{"formula": "magnesium tungsten oxide MgW3O8", "sg": "C2/m", "xc": "r²SCAN+U", "shear modulus [GPa]": 99, "Young's modulus [GPa]": 257}
{"formula": "BaRuF5", "sg": "P212121", "xc": "r²SCAN+U", "shear modulus [GPa]": 19, "Young's modulus [GPa]": 52}
{"formula": "magnesium manganese bismuth telluride Mg4MnBi2Te2", "sg": "P3m1", "xc": "r²SCAN+rVV10", "shear modulus [GPa]": 12, "Young's modulus [GPa]": 32}
{"formula": "cobalt rhodium hydride Co12Rh13H7", "sg": "R-3m", "xc": "r2SCAN", "shear modulus [GPa]": 98, "Young's modulus [GPa]": 257}
{"formula": "Sr2MnAuTe2F3", "sg": "R-3m", "xc": "r²SCAN+rVV10", "shear modulus [GPa]": 18, "Young's modulus [GPa]": 49}
{"formula": "Ti2Mn3Sb", "sg": "P-3m1", "xc": "r2SCAN", "shear modulus [GPa]": 53, "Young's modulus [GPa]": 134}
{"formula": "Ti-Ni-Al compound Ti5Ni8Al3", "sg": "Pm-3m", "xc": "r2SCAN", "shear modulus [GPa]": 62, "Young's modulus [GPa]": 166}
{"formula": "Cu3MnRh4O9", "sg": "P-6m2", "xc": "r²SCAN+U", "shear modulus [GPa]": 47, "Young's modulus [GPa]": 130}